[GGA-PBE] Rh2O3(III)-type In2O3, -3% isotropic strain within the (001) plane: longest distance from O to its first shell of neighbours = 2.397 Å, strain normal to the (001) plane = 3.585 %
[GGA-PBE] TaNbRu2 (I4/mmm): lowest optical phonon at the zone centre (negative if imaginary) = 105.8 cm⁻¹